First-principles data

formula & case & functional & remark & highest occupied level of the slab's upper half (relative to vacuum) [eV] & lowest unoccupied level of the slab's upper half (relative to vacuum) [eV] \\
\hline
initially clean GaAs(110) with 0.7 adsorbed HCl molecules per nm² & 1.35 nm² slab cell & HSE06//r2SCAN+rVV10 & r2SCAN+rVV10 missed its lab check on level shifts & -5.58 & -4.10 \\
initially bare anatase TiO2(001), after replacing 7.0 O per nm² by 2 Cl each & 1.28 nm² cell & HSE06//r2SCAN+rVV10 & a rebuilt layer, which a real surface needn't reach; the starting surface has a lower form & -9.01 & -5.83 \\
β-phase Si$_{3}$N$_{4}$(0001) with 6.0 NH$_{2}$ and 6.0 NH per nm² and 1.3 HF per nm² adsorbed on it & 1.50 nm² slab cell & r2SCAN+rVV10 & - & -4.44 & -0.52 \\
SnO$_{2}$(110) (rutile, initially clean) + 2.3 HF(ads) per nm² & 1.29 nm² slab cell & HSE06//r2SCAN+rVV10 & sensitive to the slab's thickness & -9.01 & -5.63 \\
initially bare hexagonal La$_{2}$O$_{3}$(0001) after adsorption of 0.8 HCl per nm² & 1.20 nm² slab cell & r2SCAN+rVV10 & - & -6.08 & -1.81 \\
low (α) cristobalite SiO$_{2}$(101) with 4.9 nm⁻² single silanols, after Cl substitution of 1.2 nm⁻² OH & 1.63 nm² slab cell & r2SCAN+rVV10 & - & -8.33 & -1.62 \\
4H-SiC(0001) with each top Si singly capped by H, 12.2 H per nm² of which are replaced by I & 0.98 nm² slab cell & r2SCAN+rVV10 & a rebuilt layer, which a real surface needn't reach; on the hexagonally stacked one of this polytype's two terraces; this method missed its lab check on level shifts & -5.72 & -5.02 \\
(10-10) surface of GaN, capped with one NH$_{2}$ per top-layer Ga and one H per top-layer N, in which 6.1 NH$_{2}$ per nm² have been replaced by Cl & 0.99 nm² slab cell & HSE06//r2SCAN+rVV10 & - & -7.68 & -4.48 \\
F-modified monoclinic ZrO$_{2}$(001) carrying 7.5 bridging F per nm², after each of 0.9 O per nm² was replaced by 2 F & 1.07 nm² slab cell & r2SCAN+rVV10 & a rebuilt layer, which a real surface needn't reach & -8.57 & -4.01 \\
initially bare Si(111), with adatoms and rest atoms (2×2), after adsorbing 10.4 Br per nm² & 1.53 nm² cell & r2SCAN+rVV10 & a rebuilt layer, which a real surface needn't reach; this method missed its lab check on level shifts & -5.86 & -4.70 \\